First-principles data

BLYP gives Zr4LiZn3 (space group P4/mmm) (remark: doubtful: it includes the strain energy of another functional's geometry) a ΔH_f of -0.15 eV/atom. SevenNet-l3i5 (machine-learned potential) gives tetragonal La-Pt-Zn-Al compound LaPtZnAl2 (space group I4mm, no. 107) a ΔH_f of -0.84 eV/atom. SG4 gives hexagonal Nb-Pd-Ga compound NbPdGa (space group P-6m2, no. 187) a ΔH_f of -0.47 eV/atom. N12 predicts that tetragonal manganese mercury selenide MnHg3Se4 (space group P-42m, no. 111) (remark: doubtful: it includes the strain energy of another functional's geometry) has a ΔH_f of -0.15 eV/atom.